Simulation summary

PBEsol on r²SCAN+rVV10 geometries run on a free-standing (111) film of 3 cation layers cut from polar orthorhombic (Pca21) HfO2, polar axis c, with 1 × (F⁻ added on the positive face and O replaced by F on the negative face) per 45 Å² cell (remark: not checked against measurements) finished: surface energy (mean of both faces, relative to the crystal and free HF and H2O at 0 K) = 0.85 J/m², energy relative to the bulk monoclinic (P21/c) phase and free HF and H2O at 0 K = 458.3 meV per cation, energy of the crystal that it was cut from relative to the bulk monoclinic (P21/c) phase = 60.0 meV per cation, energy change from the bare film (per pair of charges put on the faces, taking up HF and giving off H2O, negative if favorable) = -2.765 eV, vacuum level at the polarization's positive face minus that at its negative face = 0.50 eV
r²SCAN on r²SCAN+rVV10 geometries run on free-standing (112) slab of tetragonal (P42/nmc) ZrO2 with 8 cation layers, planes indexed using lattice constants 3.6, 3.6, 5.2 Å, after adsorption of 3 NH3 on each face of the 37 Å² cell (remark: not checked against measurements; it may have no barrier to the lower form; only metastable) finished: surface energy (mean of both faces, relative to the crystal and free NH3 at 0 K) = 0.38 J/m², energy relative to the bulk monoclinic (P21/c) phase and free NH3 at 0 K = 189.2 meV per cation, energy change from the bare film (per NH3 taken up, negative if favorable) = -1.025 eV
r²SCAN+rVV10 run on free-standing (010) slab of polar orthorhombic (Pca21) Hf0.5Zr0.5O2 with 2 cation layers, [001] polar axis, Hf and Zr on alternating atomic planes, H2O adsorbed on both surfaces at 2 per 27 Å² each (remark: this method missed its lab check) finished: surface energy (mean of both faces, relative to the crystal and free H2O at 0 K) = -0.09 J/m²